Computed values

cubic AlP, (110) surface, slab thickness = 7.7 Å / DFT-r2SCAN / electron affinity: 4.4 eV
diamond cubic Si [Fd-3m], (001) surface, 10.9 Å film, hydrogen-capped / DFT-HSE06 / electron affinity: 3.6 eV
SiSn [Pmm2], (100) surface, 14.9 Å film with H-terminated surfaces / DFT (LDA) / electron affinity: 3.8 eV
zinc-blende CdS [F-43m], (110) surface, 4.2 Å film / PW91 / electron affinity: 3.9 eV; vs experiment: CdS (P63mc): electron affinity = 4.5 eV (n-type)
Lu2Si2O7 [C2/m], (110) surface, 10.7 Å film / BLYP / electron affinity: 2.1 eV
Rb2KCrF6 [Fm-3m], (110) surface, 6.3 Å film / DFT-PBE / electron affinity: 1.7 eV
alpha-SnO [P4/nmm], sheet, 1 layer / DFT (LDA) / electron affinity: 2.5 eV; vs experiment: SnO (P4/nmm): electron affinity = 3.8 eV (printed film about 4 nm thick, UPS)
InGa2AsSb2 [P3m1], (11-20) surface, slab thickness = 8.8 Å / r²SCAN+D4 / electron affinity: 3.9 eV